First-principles data

tetragonal WSi2 (I4/mmm) by PBE => N(E) within ~0.4 eV of E_F 0.131 states/eV per atom
Tl2MnGeTe4 (I-42m), Sn substituting for Ge, 1 in 4 by PBEsol => net spin magnetic moment per cell 0.002 μ_B, maximum local spin moment 3.957 μ_B
Nb8C5N (Cmmm, No. 65) by PBEsol => N(E) within ~0.4 eV of E_F 0.417 states/eV per atom
MnFeB2 (Pmc2_1, No. 26) by PBEsol => N(E) within ~0.2 eV of E_F 0.497 states/eV per atom, spin polarisation of the electronic states near the Fermi level -59.80 %, maximum local spin moment 1.688 μ_B
GaP(110) slab, 11.6 Å thick film by PBEsol => E_surf 0.89 J m-2; vs experiment: surface energy 1.5 J/m² (single crystal, (110) face, indentation bend fracture)
Sc2AlN3(001) slab (Immm, No. 71), 13.9 Å thick film by LDA (remark: doubtful: it includes the strain energy of another functional's geometry) => E_surf 3.03 J m-2
Cd6Te5Se(10-10) slab (P31m, No. 157), 13.9 Å thick film by PBEsol (remark: doubtful: it includes the strain energy of another functional's geometry) => E_surf 0.24 J m-2
WTeO6 (P2_1, No. 4) by MACE-MPA-0 (machine-learned potential) (remark: doubtful) => V/N 13.7 Å3/atom
Al2Cd (I4/mmm), (100) surface, 7.6 Å film by PBE => N(E) within ~0.2 eV of E_F 0.386 states/eV per atom
face-centered cubic In(110) slab, 9.8 Å thick film by PBE => N(E) within ~0.2 eV of E_F 0.587 states/eV per atom
cubic InN(110) slab, 3.6 Å thick film by HSE06 => calculated band-gap energy 1.98 eV; vs experiment: bulk InN (zincblende, F-43m): band gap 0.61 eV (direct)
HfTi2N3 (I4/mmm, No. 139) by PBEsol (remark: doubtful: it includes the strain energy of another functional's geometry) => formation energy from the elements -2.14 eV per atom
InCl, film, in (001) orientation,, thickness ≈ 9 Å by r2SCAN => calculated minimum direct band gap 2.096 eV
WReCo2P2 (Pmn21), (100) surface, 7.6 Å film by PBEsol => workfunction 5.14 eV
Ge3SiO8 (Cmmm, No. 65) by vdW-DF-cx => calculated widest gap in the density of states around E_F 2.166 eV, calculated E_gap (HOMO-LUMO) 2.166 eV
SrCaAu4O8 (I-4, No. 82) by MACE-MPA-0 (machine-learned potential) => V/N 14.1 Å3/atom
SiGeO4 (C222_1, No. 20) by HSE06@PBE => calculated band-gap energy 6.32 eV
Mg3Zn2O5 (Immm), (001) surface, 22.7 Å film by LDA (remark: doubtful: it includes the strain energy of another functional's geometry) => E_surf 1.95 J m-2
TiZrN2 (R-3m, No. 166), P incorporated on the N sublattice, substitution level 1/14 by PBE => N(E) within ~0.4 eV of E_F 0.426 states/eV per atom
trigonal Te (P3121), (0001) surface, 4.0 Å film by LDA => workfunction 4.28 eV; vs experiment: Te (P3121): work function 4.8 eV (photoelectric)
B2CSe (R3m, No. 160) by LDA (remark: doubtful) => effective mass of electrons 0.50 m_0
SrSnS2 (P21/c), (010) surface, 17.5 Å film by rev-vdW-DF2 => E_vac − E_CBM 2.54 eV
WMoO6 (P4/nmm, No. 129) by PBEsol => lattice parameter a 5.287 Å, c-axis lattice parameter 7.978 Å
RhCo2(10-10) slab (P-3m1, No. 164), 8.9 Å thick film by PBEsol => mean nearest-neighbour distance 2.441 Å, film thickness (nucleus to nucleus) 7.521 Å, closest atom–atom distance 2.381 Å